Simulation summary

the 180° polarization domain wall on the (100) plane of orthorhombic ZrO₂ (space group No. 29, Pca2_1) (tetragonal pattern, in-register polar layers, +2% biaxial strain perpendicular to the polar axis) was studied in LDA on r2SCAN+rVV10 geometries (remark: not checked against measurements), where its domain wall energy equals 192.2 mJ/m² and its barrier for the whole wall to move one step, with oxygen staying in its cation tetrahedron equals 99.6 mJ/m².